First-principles data

MgS (100) [Fm-3m] covered by Ta2Ni (211) [I4/mcm] | r2SCAN+rVV10 | shortest film–substrate distance: 2.27 Å | potential step due to the interface dipole: 1.99 eV
Er on AlGaSb2(110) | r2SCAN with HSE06 band edges (remark: this method failed a lab check: a barrier's change between two contacts on one III–V crystal; this method failed a lab check: a barrier's change between two nitrides or other such compounds on Si or Ge; 4f levels left out) | n-type Schottky barrier height: 0.24 eV | p-type Schottky barrier height: 0.60 eV
Au(001)/InP(001) contact | hybrid DFT (HSE06) (remark: an idealized interface; the same calculation in r2SCAN failed its lab check on Si and Ge) | electron injection barrier at the contact: 0.46 eV | hole Schottky barrier height: 0.89 eV
Pm-3m BaMoO3(110) on F-43m BP(110) | r2SCAN+rVV10 | shortest film–substrate distance: 1.44 Å | potential step due to the interface dipole: -1.80 eV
Ir (100) [Fm-3m] covered by TiN (100) [Fm-3m] | r2SCAN+rVV10 | work of interfacial separation: 3.23 J/m² | shortest film–substrate distance: 2.15 Å | ΔΦ (TiN relative to Ir): -2.91 eV
InxGa1−xAs (x = 0.125)/ZnS0.625Se0.125Te0.25 heterojunction, coherently strained to (110)-oriented GaAs | HSE06 with spin–orbit coupling (remark: this method failed a lab check: barrier for electrons) | electron barrier from In0.125Ga0.875As into ZnS0.625Se0.125Te0.25: 0.209 eV
crystalline Mg gate electrode on ZrO2 | DFT (r2SCAN) (remark: a learned potential made the glass) | Φ_m,vac (separated metal slab): 3.620 eV | unrelaxed work of adhesion: 2.326 J/m²
β-(AlxGa1−x)2O3 (x = 0.25)/β-Al1.25In0.5Ga0.25O3 heterojunction, coherently strained to (001)-oriented β-Al1.25In0.5Ga0.25O3 | a dielectric-dependent hybrid with spin–orbit coupling | electron barrier from β-Al0.5Ga1.5O3 into β-Al1.25In0.5Ga0.25O3: 0.125 eV | theoretical energy gap of β-Al0.5Ga1.5O3: 5.291 eV | theoretical energy gap of β-Al1.25In0.5Ga0.25O3: 5.581 eV
Y3Si5/Si (111) interface, with interfacial Pt | DFT (r2SCAN) | energy per unit interface area: -0.50 J/m²
InS (010) [Pnnm] covered by La (0001) [P63/mmc] | r2SCAN+rVV10 | shortest film–substrate distance: 2.73 Å | potential step due to the interface dipole: -2.40 eV
Re (0001) deposited on MoC (10−10) (tungsten carbide structure) | r2SCAN+rVV10 | work of separation (WoS): 5.63 J/m² | W_ad (capped at 2γ_metal): 5.63 J/m² | wetting angle θ: 41 degrees | separation between the metal and substrate slabs: 1.55 Å
ZrSe2 (0001) [P-3m1]/BP (111)B [F-43m] interface | r2SCAN+rVV10 with HSE06 band edges | hole barrier from ZrSe2 into BP: -0.03 eV | electron barrier from BP into ZrSe2: -1.13 eV
AlInAs2 (100) [P-4m2] [zincblende (110)] covered by CuAlTe2 (110) [I-42d], coincidence cell 3 | r2SCAN+rVV10 | work of separation (WoS): 0.60 J/m² | shortest cross-interface distance d_min: 2.32 Å | interface dipole barrier: -0.10 eV
monolayer WSe2 channel with an Y2Zr2O7 dielectric | dielectric-dependent PBE0 (remark: a learned potential made the glass; this method failed its lab check) | theoretical energy gap of the insulator: 5.727 eV
P4/nmm CaHBr(001) on Fm-3m ScN(100) | r2SCAN+rVV10 with HSE06 band edges | hole barrier from CaHBr into ScN: -3.21 eV | electron barrier from ScN into CaHBr: 1.02 eV
ThTe (100) [Pm-3m]/InNbO4 (110) [P2/c] interface | r2SCAN+rVV10 with HSE06 band edges (remark: this method failed a lab check: a barrier's change between two metals on one substrate) | n-type Schottky barrier height: 0.37 eV | p-type Schottky barrier height: 4.49 eV
Y5Ge3 (10-10) [P63/mcm]/MoTe2 (0001) [P63/mmc] interface | r2SCAN+rVV10 with HSE06 band edges (remark: this method failed a lab check: a barrier's change between two metals on one substrate) | n-type Schottky barrier height: 0.39 eV | p-type Schottky barrier height: 0.81 eV
V3Ir/AlGaN2 (000-1) interface | DFT (r2SCAN) | energy per unit interface area: 1.17 J/m²
MoSe2 (0001) [P63/mmc] covered by SrCl2 (111) [Fm-3m] | r2SCAN+rVV10 | work of interfacial separation: 0.20 J/m² | shortest film–substrate distance: 3.34 Å | potential step due to the interface dipole: 0.09 eV
Hf (0001) [P63/mmc] covered by PdAs2 (111) [Pa-3] | r2SCAN+rVV10 | work of interfacial separation: 3.77 J/m² | shortest film–substrate distance: 2.54 Å | ΔΦ (PdAs2 relative to Hf): 0.25 eV
WC (10-11) [P-6m2]/Mg2Ge (111) [Fm-3m] interface | r2SCAN+rVV10 with HSE06 band edges (remark: this method failed a lab check: a barrier's change between two metals on one substrate) | n-type Schottky barrier height: -0.04 eV | p-type Schottky barrier height: 0.46 eV
BaTiO3/KTaxNb1−xO3 (x = 0.5) heterojunction, coherently strained to (001)-oriented SrTiO3 | a dielectric-dependent hybrid with spin–orbit coupling | hole barrier from BaTiO3 into KTa0.5Nb0.5O3: 0.490 eV | theoretical energy gap of BaTiO3: 3.203 eV | theoretical energy gap of KTa0.5Nb0.5O3: 3.378 eV
largely disordered CdTl gate electrode on HfO2, with 7 interfacial O atoms per nm² | DFT (r2SCAN) (remark: a learned potential made the glass; this method failed its lab check) | effective work function (EWF): 5.050 eV
Cu(001) on CaF2(111) (fluorite structure) | r2SCAN+rVV10 with HSE06 band edges | n-type Schottky barrier height: 3.72 eV
monolayer PtTeSe stacked on monolayer MoSTe | HSE06 with r2SCAN's spin-orbit shift (remark: unreliable, as it has next to no gap) | theoretical energy gap of MoSTe: 1.490 eV | theoretical energy gap of PtTeSe: 1.131 eV
Bi2Al4O9 (010) [Pbam] covered by K2SiF6 (110) [Fm-3m] | r2SCAN+rVV10 | work of interfacial separation: 0.43 J/m² | shortest film–substrate distance: 2.55 Å | potential step due to the interface dipole: 0.12 eV
VP/ZnO (0001) interface | DFT (r2SCAN) | energy per unit interface area: -0.37 J/m²
CrFe gate electrode on ZrO2 | r2SCAN with HSE06 band edges (remark: a learned potential made the glass; doubtful) | p-type Schottky barrier height: 3.654 eV
interstitial Cl at the NiSi(101)/Si(111) interface, 0.97×10¹⁴ atoms/cm² | DFT (r2SCAN) (remark: another sort of site lies lower; an idealized interface; this method failed its lab check) | segregation energy from bulk Si: -2.48 eV | energy of segregation to the interface from within NiSi: -3.46 eV | Schottky barrier height change for electrons relative to the clean interface: 0.11 eV
GaAs channel with a HfxSi1−xO2 (x = 0.8) dielectric | DFT (r2SCAN) (remark: a learned potential made the glass; this method failed its lab check) | gate insulator density ρ_ins: 7.285 g/cm^3 | ε_∞ of the gate dielectric: 3.510
4H-SiC channel with an Al0.8Ti0.2O1.6 dielectric | r2SCAN with hybrid band edges (remark: a learned potential made the glass) | hole barrier from 4H-SiC into Al0.8Ti0.2O1.6: 2.744 eV
TiN on β-Ga2O3(010) | r2SCAN with HSE06 band edges (remark: this method failed its lab check) | n-type Schottky barrier height: 0.14 eV | p-type Schottky barrier height: 4.05 eV; vs observed: TiN on Ga2O3 (β): Schottky barrier for electrons 0.98 eV (3e+17 carriers per cm³, n-type, TiN by ALD at 350 C, ideality factor 1.09, I-V)